DFT results

Task: estimate the DFT (r2SCAN) result for Ni4CaAs3 (P4/mmm).
Answer: G 42.9 GPa, elastic modulus (E) 114 GPa, Poisson coefficient 0.33, ρ 6.85 g cm⁻³, inverse volume compressibility 111 GPa and universal anisotropic index 0.71

Q: What does DFT (r2SCAN) give for IrNiY3 (C2/m)?
A: The G is 21.4 GPa, the elastic modulus (E) is 58.5 GPa, the Poisson coefficient is 0.37, the ρ is 7.44 g cm⁻³, the inverse volume compressibility is 73.2 GPa and the universal anisotropic index is 1.2.